DFT results

At the r2SCAN meta-GGA level, CGeSi₂ (Cm) shows a DOS within ~0.4 eV of EF of 0.162 states/eV per atom. According to DFT (PBEsol), ordered GaSb₀.₂₅As₀.₇₅ (P4̄3m) (uniaxially strained by -1.5% along [110]) (remark: doubtful: the gap is so narrow that the bands may be crossed or inverted) has a theoretical lowest direct band-gap energy E_dir of 0.037 eV. Experiment gives GaSb0.25As0.75 (alloy, F-43m) a band gap of 1.08 eV (film, 300 K, photoemission). According to GW (G0W0 from PBE), AlN₂Y (P4/mmm) has a theoretical band gap of 0.63 eV. At the DFT (PBEsol) level, NbO2 (C2/m) (+2.25% biaxial strain in the (001) plane) (remark: doubtful: the average over energy may be far from the value at the Fermi level itself, and can even change the other way) shows a DOS within ~0.4 eV of EF of 0.314 states/eV per atom. According to DFT (PBEsol), corundum-type O₃Ti₂ (under biaxial strain of +1% in the (0001) plane) has an out-of-plane strain normal to (0001) of -1.035 %. According to MACE-MPA-0+D3(BJ) (machine-learned potential), ordered Mg₀.₅Zn₀.₅O (R3̄m) (ordered R3̄m structure with 12% unlike-atom pairs) has a formation enthalpy of -2.23 eV per atom. At the DFT (PBEsol) level, TiH2 (I4/mmm) (on the lattice of ZrH2) shows a DOS within ~0.2 eV of EF of 0.445 states/eV per atom, a mean Fermi speed of 2.184 10⁵ m/s, a polarization-averaged intraband plasma energy of 2.581 eV, an in-plane Drude plasma frequency of 2.505 eV, an ωp ∥ c of 2.728 eV and a ρ0λ averaged over transport directions of 20.70 10⁻¹⁶ Ω m². According to DFT (PBEsol), LiCu2 (I4/mmm) (remark: doubtful: it includes the strain energy of another functional's geometry) has a formation enthalpy of 0.06 eV per atom.